Simulation summary

At the r2SCAN level, orthorhombic Sr2ScInS5 in Cmc2_1 shows a C44 of 29.2 GPa, a C55 of 29.7 GPa and a C66 of 30.8 GPa.